Simulation summary

## Ga2GeO5 (Cmcm)
r2SCAN (on a learned potential's structures, which DFT didn't relax again where its forces were small, with any size correction from that potential's own relaxations) results
E_m (Cu_i, lowest-barrier path): 0.915 eV

## AlGeO3 (No. 162)
r2SCAN (on a learned potential's structures, which DFT didn't relax again where its forces were small, with any size correction from that potential's own relaxations) results
E_m (Cu_i, lowest-barrier path): 0.218 eV

## Zn3V2O8 (Cmce)
r2SCAN (on a learned potential's structures, which DFT didn't relax again where its forces were small, with any size correction from that potential's own relaxations) results
E_m (Cu_i, lowest-barrier path): 0.733 eV

## CaCO3 (No. 2)
r2SCAN (on a learned potential's structures, which DFT didn't relax again where its forces were small, with any size correction from that potential's own relaxations) results
remark: here with no correction for the supercell's size
E_m (Cu_i, lowest-barrier path): 0.376 eV

## Ag2GeO3 (No. 19)
r2SCAN (on a learned potential's structures, which DFT didn't relax again where its forces were small, with any size correction from that potential's own relaxations) results
remark: here with no correction for the supercell's size
E_m (Cu_i, lowest-barrier path): 0.686 eV

## Li5ScO4 (P2/m)
r2SCAN (on a learned potential's structures, which DFT didn't relax again where its forces were small, with any size correction from that potential's own relaxations) results
E_m (Cu_i, lowest-barrier path): 0.547 eV

## CaNb3O6 (No. 71), ion: Cu, by: interstitial, directions: 1
r2SCAN (on a learned potential's structures, which DFT didn't relax again where its forces were small, with any size correction from that potential's own relaxations) results
E_m (Cu_i, lowest-barrier path): 2.829 eV

## MgFeSiO4 (Pnma)
r2SCAN+U (on a learned potential's structures, which DFT didn't relax again where its forces were small, with any size correction from that potential's own relaxations) results
E_m (Cu_i, lowest-barrier path): 0.811 eV

## Ba2TmGaSe5 (No. 36), ion: Cu, by: interstitial, directions: 1
r2SCAN+rVV10 (on a learned potential's structures, which DFT didn't relax again where its forces were small, with any size correction from that potential's own relaxations) results
E_m (Cu_i, lowest-barrier path): 0.59 eV

## cubic perovskite KPaO3
r2SCAN (on a learned potential's structures, which DFT didn't relax again where its forces were small, with any size correction from that potential's own relaxations) results
E_m (Cu_i, lowest-barrier path): 1.56 eV

## ZrTi2C2 (No. 166), ion: Cu, by: interstitial, directions: 1
r2SCAN (on a learned potential's structures, which DFT didn't relax again where its forces were small, with any size correction from that potential's own relaxations) results
E_m (Cu_i, lowest-barrier path): 2.16 eV

## NiSnO3 (No. 148)
r2SCAN+U (on a learned potential's structures, which DFT didn't relax again where its forces were small, with any size correction from that potential's own relaxations) results
E_m (Cu_i, lowest-barrier path): 1.691 eV

## MgTiN2 (No. 166)
r2SCAN (on a learned potential's structures, which DFT didn't relax again where its forces were small, with any size correction from that potential's own relaxations) results
remark: here with no correction for the supercell's size
E_m (Cu_i, lowest-barrier path): 0.955 eV

## PbSb2O6-type SrSb2O6, ion: Cu, by: interstitial, directions: 1
r2SCAN (on a learned potential's structures, which DFT didn't relax again where its forces were small, with any size correction from that potential's own relaxations) results
E_m (Cu_i, lowest-barrier path): 0.463 eV

## Mn2GeO4 (Pnma)
r2SCAN+U (on a learned potential's structures, which DFT didn't relax again where its forces were small, with any size correction from that potential's own relaxations) results
E_m (Cu_i, lowest-barrier path): 1.051 eV

## Sr2CoMoO6 (No. 12)
r2SCAN+U (on a learned potential's structures, which DFT didn't relax again where its forces were small, with any size correction from that potential's own relaxations) results
E_m (Cu_i, lowest-barrier path): 0.412 eV